First-principles data

* lithium metaborate [I-42d, No. 122], interstitial O: r2SCAN with HSE06 band edges trap level Et − Ev (+1/+2) 0.54 eV, trap depth Ec − Et (+1/+2) 8.67 eV, trap level Et − Ev (0/+1) 1.79 eV, trap depth Ec − Et (0/+1) 7.42 eV, trap level Et − Ev (-2/0) 4.99 eV, trap depth Ec − Et (-2/0) 4.22 eV
* molybdenum sulfoselenide [P-6m2, No. 187], substitutional F on the S site: HSE06 trap level Et − Ev (0/+1) 0.17 eV, trap depth Ec − Et (0/+1) 0.81 eV
* antifluorite dimagnesium germanide, substitutional N on the Ge site: HSE06 trap level Et − Ev (0/+1) 0.51 eV, trap depth Ec − Et (0/+1) 0.00 eV
* NbMg2LaN4 [Pmn21, No. 31], Nb-on-Mg antisite defect: HSE06 trap level Et − Ev (+2/+3) 2.22 eV, trap depth Ec − Et (+2/+3) 1.28 eV, trap level Et − Ev (+1/+2) 2.39 eV, trap depth Ec − Et (+1/+2) 1.11 eV, trap level Et − Ev (0/+1) 2.94 eV, trap depth Ec − Et (0/+1) 0.56 eV
* Ga2MgBa2P4 [C2/m, No. 12], substitutional Al on the Mg site: r2SCAN with HSE06 band edges trap level Et − Ev (0/+1) 0.90 eV, trap depth Ec − Et (0/+1) 0.01 eV
* CaAgSb [Pnma], Fe on Ca's site: r2SCAN with HSE06 band edges trap level Et − Ev (-1/0) 0.04 eV, trap depth Ec − Et (-1/0) 0.38 eV
* Cu2B2SeS3 [C2, No. 5], vacant Se site: HSE06 trap level Et − Ev (0/+2) 0.66 eV, trap depth Ec − Et (0/+2) 1.91 eV, trap level Et − Ev (-1/0) 1.20 eV, trap depth Ec − Et (-1/0) 1.37 eV, trap level Et − Ev (-2/-1) 1.95 eV, trap depth Ec − Et (-2/-1) 0.62 eV
* SnAl4O7 [Pmn21, No. 31], Sn-on-Al antisite defect, Wyckoff position 4b at (0.24, 0.67, 0.01): r2SCAN with HSE06 band edges trap level Et − Ev (-1/+1) 2.64 eV, trap depth Ec − Et (-1/+1) 2.03 eV
* ZrSiO4 [I41/amd], La on Zr's site next to N on O's site: r2SCAN trap level Et − Ev (0/+1) 0.76 eV, trap level Et − Ev (-1/0) 1.02 eV, trap level Et − Ev (-2/-1) 2.13 eV
* 2H-moly disulfide, defect pair of substitutional Ti on the Mo site and substitutional Cl on the S site: r2SCAN trap level Et − Ev (-1/0) 0.04 eV
* α-quartz silicon(IV) oxide [P3221, No. 154], defect pair of substitutional Mg on the Si site and substitutional F on the O site: PBE0 (remark: the host may rearrange around F_O–Mg_Si(+1)) trap level Et − Ev (0/+1) 1.62 eV
* double perovskite ErNaCs2Cl6, vacant Na site: HSE06 (remark: further charges may be stable; 4f levels left out) trap level Et − Ev (-1/+1) 1.05 eV, trap depth Ec − Et (-1/+1) 5.67 eV